Simulation summary

With TASK on r2SCAN+rVV10 geometries, we obtain for an orthorhombic (Pca2_1) Hf0.5Zr0.5O2(001) ferroelectric capacitor with W(110) electrodes at zero bias (8 cation planes thick, ordered alloy, bcc W strained to fit the film, abrupt single-domain model, polarization counted from cubic fluorite, with 1 O removed for each outermost cation at its top interface, polarized away from the top interface) (remark: the same calculation in HSE06 missed its lab check) a conduction-band offset from the electrode Fermi level (P away from the interface) of 1.83 eV, an electron barrier height for polarization directed toward the interface of 2.30 eV, a p-type Schottky barrier with polarisation pointing away from the interface of 3.53 eV and a hole barrier Φ_h at the interface with positive bound polarization charge of 3.06 eV.
With HSE06 band edges on the r2SCAN+rVV10 line-up, we obtain for the MoN/o-Hf0.5Zr0.5O2/MoN stack in short circuit ((111)-oriented Pca2_1 film, N-terminated (0001) electrodes) (film thickness 6 cation planes, chemically ordered alloy, NiAs-structured MoN strained in-plane to match the film, atomically sharp interfaces, single-domain state, P measured from cubic fluorite) (remark: this method missed its lab check; the electrode is strained by up to 5.4%; an electrode reconstructed) a conduction-band offset from the electrode Fermi level (P away from the interface) of 3.52 eV, an electron barrier height for polarization directed toward the interface of 3.23 eV, a p-type Schottky barrier with polarisation pointing away from the interface of 2.21 eV and a hole barrier Φ_h at the interface with positive bound polarization charge of 2.50 eV.
Calculations on an orthorhombic (Pca2_1) HfO2(001) ferroelectric capacitor with Au(111) electrodes at zero bias (8-cation-layer monodomain film, abrupt interfaces, face-centered cubic gold strained to match, cubic fluorite as the polarization reference) with TASK on r2SCAN+rVV10 geometries (remark: the same calculation in HSE06 missed its lab check; an electrode reconstructed) yield a conduction-band offset from the electrode Fermi level (P away from the interface) of 3.75 eV, an electron barrier height for polarization directed toward the interface of 3.77 eV, a p-type Schottky barrier with polarisation pointing away from the interface of 2.14 eV and a hole barrier Φ_h at the interface with positive bound polarization charge of 2.12 eV.
With spin-polarized r2SCAN+rVV10 on geometries relaxed without spin, we obtain for a shorted capacitor of tetragonal (P4mm) BaTiO3 (001) between VO2-ended SrVO3(001) electrodes (17 cation planes thick, ending in BaO, cubic perovskite SrVO3 strained to fit the film, abrupt single-domain model) (remark: the same calculation in HSE06 missed its lab check; carriers spilled into the film in r2SCAN+rVV10, so barriers and fields reflect a pinned band edge, not the interface) a conduction-band offset from the electrode Fermi level (P away from the interface) of 0.53 eV, an electron barrier height for polarization directed toward the interface of -0.22 eV, a p-type Schottky barrier with polarisation pointing away from the interface of 1.69 eV and a hole barrier Φ_h at the interface with positive bound polarization charge of 2.44 eV.
With RPBE on r2SCAN+rVV10 geometries, we obtain for the TiN/o-Hf0.5Zr0.5O2/TiN stack in short circuit ((001)-oriented Pca2_1 film, Ti-terminated (111) electrodes) (10-cation-layer ordered-alloy film, NaCl-type TiN coherently strained to it, single domain, atomically abrupt interfaces, cubic fluorite as the polarization reference) (remark: the same calculation in HSE06 missed its lab check; the film became distorted at an interface) a conduction-band offset from the electrode Fermi level (P away from the interface) of 0.73 eV, an electron barrier height for polarization directed toward the interface of 0.42 eV, a p-type Schottky barrier with polarisation pointing away from the interface of 3.40 eV and a hole barrier Φ_h at the interface with positive bound polarization charge of 3.71 eV.
With LDA on r2SCAN+rVV10 geometries, we obtain for a shorted capacitor of monoclinic (P21/c) Hf0.5Zr0.5O2 (001) between Si-ended CoSi2(001) electrodes (8 cation planes thick, ordered alloy, clamped to the polar phase's lattice, twofold axis a along the polar phase's long axis, fluorite-type CoSi2 strained to fit the film, abrupt single-domain model) (remark: the same calculation in HSE06 missed its lab check; the electrode is strained by up to 5.1%) an interfacial E_C − E_F (top and bottom average) of 0.49 eV and a hole injection barrier averaged over the top and bottom electrodes of 3.25 eV.
With PBEsol with a finer k-mesh on r2SCAN+rVV10 geometries, we obtain for an orthorhombic (Pca2_1) HfO2(001) ferroelectric capacitor with Ta(110) electrodes at zero bias (8 cation layers in the film, Ta (bcc, Im-3m) strained to the film's in-plane lattice, sharp-interface monodomain model, P defined with respect to cubic fluorite) (remark: the same calculation in HSE06 missed its lab check) a conduction-band offset from the electrode Fermi level (P away from the interface) of 1.21 eV, an electron barrier height for polarization directed toward the interface of 1.63 eV, a p-type Schottky barrier with polarisation pointing away from the interface of 3.21 eV and a hole barrier Φ_h at the interface with positive bound polarization charge of 2.79 eV.
Calculations on a parallel-plate capacitor of wurtzite-type Al0.67Sc0.33N(0001) with both Au(111) plates grounded (film: 8 cation layers, single domain, alloy ordering: zigzag minority-cation chains, electrodes: FCC Au strained to film, interfaces: abrupt) with PBEsol on r2SCAN+rVV10 geometries (remark: the same calculation in HSE06 missed its lab check; an electrode reconstructed) yield a conduction-band offset from the electrode Fermi level (P away from the interface) of 1.78 eV, an electron barrier height for polarization directed toward the interface of 1.16 eV, a p-type Schottky barrier with polarisation pointing away from the interface of 0.80 eV and a hole barrier Φ_h at the interface with positive bound polarization charge of 1.42 eV.